Computed values

CHCO adsorbed on Mo(111) by r²SCAN+rVV10//rev-vdW-DF2 (remark: the same calculation in rev-vdW-DF2 missed its lab check) => formation energy relative to CH₄(g), H₂O(g) and H₂(g) 1.20 eV
CH₃O on O/Ru(0001) at an O precoverage of 11.8 atoms/nm², simulation cell of 1.02 nm² in the surface plane by RPBE//rev-vdW-DF2 (remark: the same calculation in rev-vdW-DF2 missed its lab check on clean surfaces) => formation energy relative to CH₄(g), H₂O(g) and H₂(g) 1.92 eV, coverage-induced change in adsorption energy from the clean surface (positive if weaker) 0.74 eV
F_O defect in amorphous InGaZnO₄ with a low mass density of 4.75 g cm⁻³, threefold O site in the pristine host with Ga at 1.82 Å and In at 2.15 and 2.16 Å, E_F = E_C, ½F₂ and ½O₂ as references by HISS (remark: a learned potential made the glass; not checked against measurements; one site in one model; includes a lasting rearrangement of the glass) => E_f (q = -1) -0.40 eV